crystal	space group	method	result
Co3Ni2Ir4	C2/m	r2SCAN	net spin moment 1.03 Bohr magnetons per atom
BaAg2GeTe3Se	P1	r2SCAN+rVV10	E above hull 30 meV atom⁻¹; E_coh 3.50 eV atom⁻¹; theoretical density 6.01 g/cm³; ΔHf (incl. SOC) -0.640 eV atom⁻¹